{"formula": "amorphous Ga-Zn oxide (Ga:Zn = 1:5)", "case": "O atom (bonded to 1 Ga and 2 Zn; 3.30 Å from the defect) at an O vacancy (charge 0; the missing O was bonded to 4 Zn; nearest metals Zn at 1.3 Å, Zn at 1.7 Å, Zn at 1.8 Å, Zn at 2.9 Å and Zn at 3.5 Å)", "xc": "HSE06 on r2SCAN geometries", "remark": "such values missed their lab check; a learned potential made the glass", "¹⁷O NMR quadrupolar coupling parameter C_Q [MHz]": 5.23}
{"formula": "amorphous In-Ga mixed oxide with a molar In-to-Ga ratio of 3:1", "case": "O atom (bonded to 3 In; 3.23 Å from the defect) at an O vacancy (charge 0; the missing O was bonded to 4 In; nearest metals In at 1.5 Å, In at 2.2 Å, In at 2.2 Å, In at 2.5 Å and In at 3.7 Å)", "xc": "HSE06 on r2SCAN geometries", "remark": "such values missed their lab check; a learned potential made the glass", "¹⁷O NMR quadrupolar coupling parameter C_Q [MHz]": 4.38}
{"formula": "amorphous In-Zn mixed oxide with a molar In-to-Zn ratio of 1:2", "case": "O atom (bonded to 2 In and 2 Zn; 2.83 Å from the defect) at an O vacancy holding one H (charge +1; as H on metal; the missing O was bonded to 2 In and 1 Zn; nearest metals Zn at 1.8 Å, In at 2.0 Å, In at 2.3 Å, In at 3.2 Å and Zn at 3.5 Å)", "xc": "HSE06 on r2SCAN geometries", "remark": "such values missed their lab check; a learned potential made the glass", "¹⁷O NMR quadrupolar coupling parameter C_Q [MHz]": 3.48}
{"formula": "amorphous In-Ga-Zn-O (In:Ga:Zn = 2:3:1)", "case": "O atom (bonded to 2 In, 1 Ga and 1 Zn; 3.10 Å from the defect) at an O vacancy (charge +2; the missing O was bonded to 2 In and 2 Ga; nearest metals Ga at 2.4 Å, In at 2.5 Å, Ga at 2.6 Å, In at 2.9 Å and In at 3.6 Å)", "xc": "r²SCAN", "remark": "such values missed their lab check; a learned potential made the glass", "¹⁷O NMR quadrupolar coupling parameter C_Q [MHz]": -2.64, "electric field gradient asymmetry parameter": 0.73}
{"formula": "amorphous Ga2O3", "case": "O atom (bonded to 3 Ga; 2.58 Å from the defect) at an O vacancy holding two H (charge 0; as two H on metals; the missing O was bonded to 3 Ga; nearest metals Ga at 1.6 Å, Ga at 2.0 Å, Ga at 2.1 Å, Ga at 3.0 Å and Ga at 3.6 Å)", "xc": "HSE06 on r2SCAN geometries", "remark": "such values missed their lab check; a learned potential made the glass", "¹⁷O NMR quadrupolar coupling parameter C_Q [MHz]": 5.59}
{"formula": "amorphous In-Ga mixed oxide with a molar In-to-Ga ratio of 2:1", "case": "O atom (bonded to 2 In and 1 Ga; to 2 In and 2 Ga without the defect; 1.67 Å from the defect) at interstitial H (charge -1; as a hydroxyl; nearest metals Ga at 2.4 Å, In at 2.5 Å, In at 2.6 Å, In at 2.6 Å and In at 2.9 Å)", "xc": "LAK on r2SCAN geometries", "remark": "such values missed their lab check; a learned potential made the glass; it may ionize in a larger cell; metals trap two of the electrons, and in HSE06 such forms are almost never as stable as charge +1", "¹⁷O NMR quadrupolar coupling parameter C_Q [MHz]": 2.90}
{"formula": "amorphous Ga-Zn mixed oxide with a molar Ga-to-Zn ratio of 5:1", "case": "O atom (bonded to 2 Ga and 1 Zn; to 3 Ga without the defect; 2.73 Å from the defect) at an O vacancy (charge +2; the missing O was bonded to 3 Ga; nearest metals Ga at 2.1 Å, Ga at 2.6 Å, Ga at 2.7 Å, Ga at 2.9 Å and Ga at 3.8 Å)", "xc": "HSE06 on r2SCAN geometries", "remark": "such values missed their lab check; a learned potential made the glass; includes a lasting rearrangement of the glass", "¹⁷O NMR quadrupolar coupling parameter C_Q [MHz]": -6.10}
{"formula": "amorphous Ga-Zn mixed oxide with a molar Ga-to-Zn ratio of 1:1", "case": "O atom (bonded to 1 Ga and 3 Zn; 2.95 Å from the defect) at interstitial H (charge +1; as a hydroxyl; nearest metals Ga at 2.4 Å, Zn at 2.5 Å, Ga at 2.6 Å, Zn at 3.1 Å and Zn at 3.1 Å)", "xc": "r²SCAN", "remark": "such values missed their lab check; a learned potential made the glass; includes a lasting rearrangement of the glass", "¹⁷O NMR quadrupolar coupling parameter C_Q [MHz]": 1.90, "electric field gradient asymmetry parameter": 0.65}
{"formula": "amorphous In-Zn mixed oxide with a molar In-to-Zn ratio of 2:1", "case": "O atom (bonded to 2 In and 1 Zn; 3.08 Å from the defect) at an O vacancy holding two H (charge 0; as two H on metals; the missing O was bonded to 4 In; nearest metals In at 1.7 Å, In at 2.4 Å, In at 2.4 Å, In at 2.8 Å and Zn at 3.7 Å)", "xc": "HSE06 on r2SCAN geometries", "remark": "such values missed their lab check; a learned potential made the glass; includes a lasting rearrangement of the glass", "¹⁷O NMR quadrupolar coupling parameter C_Q [MHz]": 4.85}
{"formula": "amorphous InGaZnO4", "case": "O atom (bonded to 2 In, 1 Ga and 1 Zn; 3.88 Å from the defect) at an O vacancy with one H 2.2 Å away (charge -1; as H on metal; the missing O was bonded to 1 In, 1 Ga and 1 Zn; the metals nearest to the vacant site are In at 1.6 Å, Ga at 1.7 Å, Zn at 2.5 Å, Zn at 2.7 Å and Ga at 3.7 Å)", "xc": "LAK on r2SCAN geometries", "remark": "such values missed their lab check; a learned potential made the glass; metals trap two of the electrons, and in HSE06 such forms are almost never as stable as charge +1", "¹⁷O NMR quadrupolar coupling parameter C_Q [MHz]": -3.22}
{"formula": "amorphous In-Ga-Zn-O (In:Ga:Zn = 10:1:1)", "case": "O atom (bonded to 4 In at 2.12 to 2.20 Å), no defects, quench #7", "xc": "LAK on r2SCAN geometries", "remark": "such values missed their lab check; a learned potential made the glass; the sign means little, as η is near 1", "¹⁷O NMR quadrupolar coupling parameter C_Q [MHz]": -1.58}
{"formula": "amorphous In-Ga-Zn-O (In:Ga:Zn = 5:1:6)", "case": "O atom (bonded to 1 In and 2 Zn at 1.91 to 2.12 Å), no defects, quench #6", "xc": "r2SCAN with semicore states", "remark": "such values missed their lab check; a learned potential made the glass", "¹⁷O NMR quadrupolar coupling parameter C_Q [MHz]": 3.52}
{"formula": "amorphous In-Ga-Zn oxide (In:Ga:Zn = 3:2:1)", "case": "O atom (bonded to 3 In and 1 Ga; 3.39 Å from the defect) at an O vacancy holding one H (charge -1; as H on metal; the missing O was bonded to 2 In and 2 Ga; nearest metals Ga at 1.6 Å, In at 2.1 Å, Ga at 2.2 Å, In at 2.8 Å and Zn at 3.4 Å)", "xc": "LAK on r2SCAN geometries", "remark": "such values missed their lab check; a learned potential made the glass; it may ionize in a larger cell; metals trap two of the electrons, and in HSE06 such forms are almost never as stable as charge +1", "¹⁷O NMR quadrupolar coupling parameter C_Q [MHz]": 2.02}
{"formula": "amorphous In-Ga-Zn-O (In:Ga:Zn = 2:1:2)", "case": "O atom (bonded to 2 In, 1 Ga and 1 Zn; 3.61 Å from the defect) at interstitial H (charge +1; as a hydroxyl; nearest metals In at 2.6 Å, Zn at 2.7 Å, In at 2.7 Å, Ga at 2.7 Å and In at 3.0 Å)", "xc": "LAK on r2SCAN geometries", "remark": "such values missed their lab check; a learned potential made the glass", "¹⁷O NMR quadrupolar coupling parameter C_Q [MHz]": -3.14}
{"formula": "amorphous In-Ga-Zn-O (In:Ga:Zn = 3:1:2)", "case": "O atom (bonded to 2 In and 1 Ga; 2.79 Å from the defect) at interstitial H (charge -1; as a hydroxyl; nearest metals Ga at 2.3 Å, In at 2.6 Å, In at 2.8 Å, In at 2.8 Å and Ga at 3.0 Å)", "xc": "HSE06 on r2SCAN geometries", "remark": "such values missed their lab check; a learned potential made the glass; it may ionize in a larger cell; metals trap two of the electrons, and in HSE06 such forms are almost never as stable as charge +1", "¹⁷O NMR quadrupolar coupling parameter C_Q [MHz]": 4.55}
{"formula": "amorphous In-Ga-Zn oxide (In:Ga:Zn = 5:1:3)", "case": "O atom (bonded to 2 In, 1 Ga and 1 Zn at 1.89 to 2.22 Å), defect-free, quenched sample 6", "xc": "LAK on r2SCAN geometries", "remark": "such values missed their lab check; a learned potential made the glass", "¹⁷O NMR quadrupolar coupling parameter C_Q [MHz]": 3.45}